RaLi2SiSe4 [I-42m] by DFT-PBEsol => static dielectric constant 9.4
Mg3S2Se [R3m] by r2SCAN+SOC => volume 23.8 Å³ per atom